SSeZr (P-3m1, trigonal) was studied in derived from a calculation of masses (PBEsol's bands fitted to HSE06's, without spin-orbit coupling), where its limited electron density-of-states effective mass (HSE06) equals 1.88 m_0.